formula, space group, system, method, remark, result, expt.
zinc-blende GaP, "F-43m, #216", "(110) facet, 3.8 Å film", PBE+D3(BJ), -, E_vac − E_CBM 3.57 eV, "electron affinity 3.45 eV (single crystal, (110) face, cleaved surface, approximate preliminary value, photoemission)"
rock-salt HfC, -, "(001) facet, 9.2 Å film", vdW-DF2, doubtful: it includes the strain energy of another functional's geometry, surface energy σ 1.52 J/m^2, "HfC (phase not stated): mean surface energy 1.825 J/m² (1773 K, multiphase equilibrium)"
Sr2ZrNbO6, Fm-3m, -, DFT-PBEsol, -, density of states N(E) averaged over approximately E_F ± 0.4 eV 0.204 states/eV per atom, -
B20 RhGe, -, "(001) facet, 7.3 Å film", DFT-PBEsol, -, workfunction 4.63 eV, -
cubic Bi5Si3, "Pm-3m, #221", -, MS2, doubtful, density of states N(E) averaged over approximately E_F ± 0.4 eV 0.496 states/eV per atom, -
tetragonal ordered In0.75Ga0.25Te, "I-42m, #121", -, DFT-PBEsol, -, average volume per atom 29.6 Å3/atom, -
monoclinic YScTa2O8, "P2, #3", -, DFT-PBEsol, -, heat of formation -3.31 eV per atom, -
orthorhombic Sc2InN3, "Immm, #71", "(010) facet, 6.9 Å film", DFT-PBE, -, surface energy σ 0.96 J/m^2, -
Ni, -, "(111)-oriented slab, about 10 Å thick, with Au for the outermost Ni", DFT-PBEsol, doubtful, nearest-neighbour distance from a substitution site to the rest of the slab 2.842 Å, -
α-MoSi2, "I4/mmm, #139", "(001) facet, 7.8 Å film", DFT (LDA), -, density of states N(E) averaged over approximately E_F ± 0.2 eV 0.472 states/eV per atom, -
GeBiSbTe4, R3m, "neutral Sb vacancy, 28-atom cell", rev-vdW-DF2, -, mean outward displacement of first-shell atoms from the defect site -0.042 Å; largest host-atom relaxation distance 0.291 Å, -
trigonal MnP2O6, "P-31m, #162", -, MACE-MPA-0 (machine-learned potential), -, bulk modulus B 159 GPa, -
GeSb2Te4, R3m, -, r2SCAN+rVV10, -, calculated width of the largest electronic gap close to E_F 0.264 eV; calculated energy gap between occupied and unoccupied states 0.264 eV, -
monoclinic PdNiGeSi, "P2_1/m, #11", "(010) facet, 3.4 Å film", DFT-PBEsol, -, density of states N(E) averaged over approximately E_F ± 0.2 eV 0.466 states/eV per atom, -
ordered GaTe0.5Se0.5, -, two-dimensional (2D) nanosheet, PBEsol+D3(BJ), doubtful, E_vac − E_CBM 3.70 eV, -
trigonal Cd4Mg2S3Se3, "P-3m1, #164", "I(S) defect (next to 6 Mg), 1 in 9", PBE+D2, -, density of states N(E) averaged over approximately E_F ± 0.4 eV 0.055 states/eV per atom, -
trigonal Co2NiSi6, "P-3m1, #164", "neutral Ni(Si) defect (next to 1 Co and 3 Ni), 36-atom cell, from the pure elements", PW91, doubtful: it includes the strain energy of another functional's geometry, energy of formation 0.77 eV, -
monoclinic HgZnS2O8, "Pm, #6", -, SevenNet-l3i5 (machine-learned potential), -, average volume per atom 12.8 Å3/atom, -
orthorhombic NaAlO2, "Pna2_1, #33", "(010) facet, 7.1 Å film", AM05, -, ionization potential 5.56 eV, -
monoclinic Bi2SbAsSeTe5, "Pm, #6", "two-dimensional (2D) nanosheet, 2 layers", HSE06@PBE, -, calculated lowest direct bandgap 0.720 eV, -
layered LiMoO2, R-3m, "(11-20) surface, 5.5 Å film", DFT (LDA), -, ionization potential 3.36 eV, -
wurtzite AlN, P63mc, "(11-20) surface, 4.7 Å film", HSE06@PBE, -, E_vac − E_CBM 2.98 eV, AlN (P63mc): electron affinity 1.9 eV
AlF3, Pm-3m, "neutral F vacancy, 32-atom cell", DFT (LDA), -, calculated width of the largest electronic gap close to E_F 4.907 eV; calculated energy gap between occupied and unoccupied states 0.847 eV, undoped AlF3 (R-3c): band gap 11.0 eV (approximate value)
monoclinic SnSi2CGe2, "Cm, #8", "(010) facet, 3.7 Å film", DFT-PBE, -, E_vac − E_CBM 4.06 eV, -